First-principles data

Task: estimate the r2SCAN+U+rVV10 result for MnSnGeCl6 (P-31c).
Answer: absolute value of the spin moment μ_S at the Mn site (SOC included) 4.49 μ_B

Task: estimate the r2SCAN+U result for AgNi₂IrO₆ (R3, rhombohedral).
Answer: absolute value of the spin moment μ_S at the Ni site (SOC included) 1.61 μ_B, absolute value of the spin moment μ_S at the Ir site (SOC included) 0.56 μ_B and total m_s (with SOC) 2.42 μB per formula unit

Task: estimate the r²SCAN result for URh2Ge2 (P4/nmm).
Answer: absolute value of the spin moment μ_S at the U site (SOC included) 2.25 μ_B

Q: What does r²SCAN give for KFePt₃O₈ (Cm, monoclinic)?
A: The absolute value of the spin moment μ_S at the Fe site (SOC included) is 3.80 μ_B.

Q: What does r2SCAN+U give for CsK₂UF₈ (I4/mmm, tetragonal)?
A: The absolute value of the spin moment μ_S at the U site (SOC included) is 0.77 μ_B and the total m_s (with SOC) is 0.90 μB per formula unit.

Task: estimate the r2SCAN+rVV10 result for Cs₂VTe₂Se (C2/m, monoclinic).
Answer: absolute value of the spin moment μ_S at the V site (SOC included) 0.52 μ_B

Q: What does r2SCAN+U give for Ba₂UMoO₆ (Fm3̄m, cubic)?
A: The absolute value of the spin moment μ_S at the U site (SOC included) is 0.84 μ_B and the absolute value of the spin moment μ_S at the Mo site (SOC included) is 1.68 μ_B.

Q: What does r2SCAN+U give for CuMg₂TeO₆ (P1, triclinic)?
A: The absolute value of the spin moment μ_S at the Cu site (SOC included) is 0.72 μ_B.

Task: estimate the r2SCAN+U result for K2UI4Br2 (C2/m).
Answer: absolute value of the spin moment μ_S at the U site (SOC included) 1.88 μ_B

Task: estimate the r²SCAN result for HfCo₅ (Cmmm, orthorhombic).
Answer: absolute value of the spin moment μ_S at the Hf site (SOC included) 0.28 μ_B and total m_s (with SOC) 6.93 μB per formula unit

Q: What does r2SCAN+rVV10 give for Tl₃Fe₂Se₄ (C2/m, monoclinic)?
A: The absolute value of the spin moment μ_S at the Fe site (SOC included) is 3.28 μ_B.

Q: What does r²SCAN give for Ti₂VSb (Ama2, orthorhombic)?
A: The absolute value of the spin moment μ_S at the V site (SOC included) is 1.47 μ_B.

Q: What does r²SCAN give for Mn₂PtCu (I4̄m2, tetragonal)?
A: The absolute value of the spin moment μ_S at the Mn site (SOC included) is 3.87 μ_B.

Q: What does r2SCAN+rVV10 give for AgPd₂AuF₈ (P1̄, triclinic)?
A: The absolute value of the spin moment μ_S at the Ag site (SOC included) is 0.38 μ_B and the absolute value of the spin moment μ_S at the Au site (SOC included) is 0.48 μ_B.

Task: estimate the r2SCAN+rVV10 result for delafossite TlYbSe₂.
Answer: absolute value of the spin moment μ_S at the Yb site (SOC included) 0.54 μ_B

Task: estimate the r²SCAN result for Zr₄CoPt (I422, tetragonal).
Answer: absolute value of the spin moment μ_S at the Co site (SOC included) 0.90 μ_B

Q: What does r2SCAN+U+rVV10 give for Ag2HgMnCl6 (R3)?
A: The absolute value of the spin moment μ_S at the Mn site (SOC included) is 4.44 μ_B.

Task: estimate the r²SCAN result for PuB4 (P4/mbm).
Answer: absolute value of the spin moment μ_S at the Pu site (SOC included) 4.25 μ_B

Q: What does r2SCAN+rVV10 give for TlEuPS4 (Pnma)?
A: The absolute value of the spin moment μ_S at the Eu site (SOC included) is 6.78 μ_B.

Task: estimate the r2SCAN+rVV10 result for PbGa₂NpCl₈ (P2/m, monoclinic).
Answer: absolute value of the spin moment μ_S at the Np site (SOC included) 2.70 μ_B

Task: estimate the r²SCAN result for K₄Eu₂UGe₄O₁₆ (P1̄, triclinic).
Answer: absolute value of the spin moment μ_S at the Eu site (SOC included) 5.89 μ_B and total m_s (with SOC) 11.94 μB per formula unit

Q: What does r2SCAN+U+rVV10 give for Cs₃Tl₃CrBr₈ (C2/m, monoclinic)?
A: The absolute value of the spin moment μ_S at the Cr site (SOC included) is 3.62 μ_B and the total m_s (with SOC) is 4.00 μB per formula unit.

Q: What does r2SCAN+U give for chromium tantalate (P2/c, monoclinic)?
A: The absolute value of the spin moment μ_S at the Cr site (SOC included) is 2.44 μ_B.

Q: What does r2SCAN+U+rVV10 give for Rb₂KWCl₈ (P1̄, triclinic)?
A: The absolute value of the spin moment μ_S at the W site (SOC included) is 0.63 μ_B and the total m_s (with SOC) is 0.97 μB per formula unit.

Task: estimate the r2SCAN+rVV10 result for YbCd(OH)2Cl2 (P3m1).
Answer: absolute value of the spin moment μ_S at the Yb site (SOC included) 0.13 μ_B and total m_s (with SOC) 0.13 μB per formula unit

Task: estimate the r²SCAN result for Ni₃Pd₂Pt₃ (Pmmm, orthorhombic).
Answer: absolute value of the spin moment μ_S at the Ni site (SOC included) 0.97 μ_B, absolute value of the spin moment μ_S at the Pd site (SOC included) 0.32 μ_B and total m_s (with SOC) 4.26 μB per formula unit

Q: What does r2SCAN+rVV10 give for Rb₂PuS₃ (C2/m, monoclinic)?
A: The absolute value of the spin moment μ_S at the Pu site (SOC included) is 3.87 μ_B and the total m_s (with SOC) is 3.86 μB per formula unit.

Task: estimate the r²SCAN result for WCrIr₆ (P6̄m2, hexagonal).
Answer: absolute value of the spin moment μ_S at the Cr site (SOC included) 2.31 μ_B, absolute value of the spin moment μ_S at the Ir site (SOC included) 0.15 μ_B and total m_s (with SOC) 1.44 μB per formula unit

Task: estimate the r²SCAN result for AgBi₂PuO₈ (C2/m, monoclinic).
Answer: absolute value of the spin moment μ_S at the Pu site (SOC included) 0.94 μ_B

Task: estimate the r²SCAN result for SrCuOsO₅ (C2/c, monoclinic).
Answer: absolute value of the spin moment μ_S at the Os site (SOC included) 0.43 μ_B and total m_s (with SOC) 0.90 μB per formula unit

Task: estimate the r2SCAN+U+rVV10 result for NiAu₂F₈ (C2, monoclinic).
Answer: absolute value of the spin moment μ_S at the Ni site (SOC included) 1.74 μ_B

Q: What does r2SCAN+rVV10 give for Cs₂CuI₈ (P1̄, triclinic)?
A: The absolute value of the spin moment μ_S at the Cu site (SOC included) is 0.28 μ_B.